First-principles data

Formula & Case & Theory & Remark & Areal density of contacts between zinc in the film and nitrogen in the electrode [per nm²] & Shortest Zn(film)–N(electrode) distance [Å] & Average Zn(film)–N(electrode) contact distance [Å] & Areal density of contacts between zinc in the film and molybdenum in the electrode [per nm²] & Shortest Zn(film)–Mo(electrode) distance [Å] & Average Zn(film)–Mo(electrode) contact distance [Å] \\
\hline
wurtzite ZnO(0001) sandwiched between short-circuited N-terminated MoN(0001) electrodes & 8 cation planes thick, NiAs-type MoN strained to fit the film, abrupt single-domain model, at the interface that the polarization points toward & r²SCAN+rVV10 & not checked against measurements; an electrode reconstructed & 11.1 & 2.07 & 2.08 & 11.1 & 3.28 & 3.28 \\